Simulation summary

formula, symmetry, theory, efficiency of a flat lens's zone at 532 nm [%]
PbAl2S4, Cccm, "Meep, on r2SCAN with the gap of HSE06", 66
CaHg₃Ti₄O₁₂, Im3̄, "Meep, on r2SCAN with the gap of HSE06", 69
TlBiHfTiO₆, R3m, "Meep, on r2SCAN with the gap of HSE06", 57
La2ZrTiO4N2, Pc, "Meep, on r2SCAN with the gap of HSE06", 67
HgAl₂S₄, Fd3̄m, "Meep, on r2SCAN with the gap of HSE06", 75
ordered Hf₀.₅Ti₀.₅Ta₀.₅Nb₁.₅O₄N₂, P2₁, "Meep, on r2SCAN with the gap of HSE06", 79
Zn₂SiSe₄, I4̄, "Meep, on r2SCAN+rVV10 with the gap of HSE06", 72
Zn2P2Se6, R-3, "Meep, on r2SCAN+rVV10 with the gap of HSE06", 80